At the PBE0-D3(BJ) on r2SCAN+rVV10 geometries level, the reaction Si-C + HCl → Si-Cl + H-C of one molecule with one Si-C bond in bridged organosilica glass (SiCOH) with 25% CH2 and 75% O bridges (simulated as Si32C16O48H32) (averaged over 3 representative bonds) (remark: the same calculation in r2SCAN+rVV10 missed its lab check on reaction energies; the glass is a bond-switching model) shows an energy of reaction from the separated gas molecule and glass, negative when energetically favored of 0.25 eV.
At the optB88-vdW//rev-vdW-DF2 level, the reaction Cu(C2H4)* → Cu* + C2H4* on Al-terminated θ-CuAl2(001) (remark: this method puts whole depositions too far uphill; the surface itself rearranges) shows a reaction energy with each species adsorbed separately of -0.29 eV.
According to RPBE//rev-vdW-DF2, AlH3Cl_ad → AlH2Cl_ad + H_ad on Al-terminated γ-TiAl (110) (remark: this method puts whole depositions too far uphill; a bond is so stretched that an adsorbate may be little more than its pieces) has a reaction energy with each species adsorbed separately of -0.21 eV.
According to RPBE//rev-vdW-DF2, the reaction SiCl3N(CH3)2* → N(CH3)2* + SiCl3* on Si-terminated tetragonal MoSi2(112) (remark: not checked against measurements) has a reaction energy with each species adsorbed separately of -1.28 eV.
According to optB88-vdW//r2SCAN+rVV10, the reaction [C5HF6O2]* + MoCl5 → Cl* + [C5HF6O2]MoCl4 at a full inhibitor layer of hexafluoroacetylacetone (enol) (bound by Hhfac + NH2* → C5HO2F6* + NH3; 1.7 per nm²) on amorphous Si3N4 with 4.3 NH2 and 4.3 NH per 100 Å² of surface (supercell area of 1.16 nm²) (remark: not checked against measurements; its edge-sharing tetrahedra may be unusually reactive; one patch of a glass that a learned potential made; the slab has a lower form) has a reaction energy to the adsorbed products, relative to the separated reactants of -0.50 eV and an energy of the separated products relative to the separated reactants of 0.02 eV.
At the r2SCAN+rVV10//rev-vdW-DF2 level, CH3F(a) → CH3(a) + F(a) on the Ru(0001) facet (remark: not checked against measurements) shows a reaction energy with each species adsorbed separately of -1.45 eV.
According to rev-vdW-DF2, CH2CCCHCHC(a) → CHCCCHCHC(a) + H(a) on the Rh(211) facet (remark: not checked against measurements) has a reaction energy with each species adsorbed separately of -0.05 eV.
According to r2SCAN on r2SCAN+rVV10 geometries, the reaction Si-Si + HF → Si-F + H-Si of one molecule with one Si-Si bond in amorphous SiO_x network with stoichiometry x = 1.75 (represented by Si40O70) (one bond selected for low TS energy, r = 2.37 Å, CN(attacked Si) = 3 O + 1 Si, CN(leaving Si) = 3 O + 1 Si, angles to the bond at the leaving atom 107°, 110° and 112°) (remark: the same calculation in r2SCAN+rVV10 missed its lab check on reaction energies; the glass is a bond-switching model) has an energy of reaction from the separated gas molecule and glass, negative when energetically favored of -1.51 eV.